First-principles data

With r2SCAN+rVV10, we obtain for CuPd2Sr6 (space group #12) a Sr–Pd nearest-neighbor distance of 3.01 Å and a Sr–Cu nearest-neighbor distance of 3.06 Å.
Calculations on B2 FeCo (space group Pm-3m) with r2SCAN + spin-orbit coupling yield a μ₀M_spin of 2.46 T. Experiment gives it a saturation magnetisation of 2.433 T (wairauite).
With r2SCAN, we obtain for Co6MoTa (space group #187) a bare plasma frequency ωpl of 2.84 eV, an RMS Fermi velocity of 2.62 ×10⁵ m/s, a λ × ρ0 of 18.3 ×10⁻¹⁶ Ω m², a smallest principal plasma frequency of 2.57 eV, a max. plasma freq. of 2.96 eV and a best-axis ρλ of 17.1 ×10⁻¹⁶ Ω m².
Calculations on Ag6SeCl12 (space group R-3) with r2SCAN+rVV10 yield an average atomic basin volume of silver from Bader analysis of 18.8 Å^3, an average atomic basin volume of selenium from Bader analysis of 13.8 Å^3 and an average atomic basin volume of chlorine from Bader analysis of 25.9 Å^3.
With r2SCAN+U, we obtain for IrPaNiO6 (space group #102) a CBM effective mass of 6.20 m_e.
With r2SCAN, we obtain for Y6SiP2S3 (space group #12) a bare plasma frequency ωpl of 4.26 eV, an RMS Fermi velocity of 7.91 ×10⁵ m/s, a λ × ρ0 of 22.0 ×10⁻¹⁶ Ω m², a smallest principal plasma frequency of 4.09 eV, a max. plasma freq. of 4.36 eV and a best-axis ρλ of 20.6 ×10⁻¹⁶ Ω m².
Calculations on IrCoTiGe (space group #119) with r2SCAN yield a mean imaginary part of the interband dielectric function from 800 to 2500 nm of 30.
With r2SCAN, we obtain for FeTa2 (space group #139) a bulk modulus of 207 GPa.
With r2SCAN, we obtain for Y2LaGe4 (space group #71) an average atomic basin volume of lanthanum from Bader analysis of 23.2 Å^3, an average atomic basin volume of yttrium from Bader analysis of 17.0 Å^3 and an average atomic basin volume of germanium from Bader analysis of 26.2 Å^3.
Calculations on In2CuZr (space group #123) with r2SCAN (remark: metallic, and in good metals electrons carry most of the heat) yield a bulk-to-shear modulus ratio of 1.77, a vl of 4.65 km s⁻¹, a shear sound velocity of 2.64 km s⁻¹, an average speed of sound of 2.94 km s⁻¹, a Debye temperature of 326 K and a glass limit of κ_lat of 0.77 W m⁻¹ K⁻¹.
With r2SCAN, we obtain for Ti12Ga3Al (space group P4/mmm) an average atomic basin volume of titanium from Bader analysis of 14.1 Å^3, an average atomic basin volume of gallium from Bader analysis of 23.0 Å^3 and an average atomic basin volume of aluminum from Bader analysis of 22.2 Å^3.
Calculations on AgSc3C (space group #74) with r2SCAN yield a scandium 3d density of states at the Fermi energy per eV per scandium atom of 1.24, a silver 4d density of states at the Fermi energy per eV per silver atom of 0.060 and a carbon 2p density of states at the Fermi energy per eV per carbon atom of 0.13.